Task: estimate the transition-state theory on rev-vdW-DF2//r2SCAN+rVV10 result for the reaction O-H* + RuO4 → O-RuO3(OH)* at a full inhibitor layer of pivalic acid (bound by tBuCOOH + OH* → C5H9O2* + H2O; 2.8 per nm²), less one molecule per cell, on amorphous SiO2 with 4.1 OH per nm² (1.45 nm² cell, gas at 10 Pa) (remark: not checked against measurements; one patch of a glass that a learned potential made; the product can fall back, so it assumes a further step that takes 1 s; the slab has a lower form; with estimated vibrations).
Answer: log10 of net reaction events per site per second at 150 °C, disregarding competing reactions -21.6, log10 of net reaction events per site per second at 250 °C, disregarding competing reactions -19.8 and log10 of net reaction events per site per second at 350 °C, disregarding competing reactions -18.5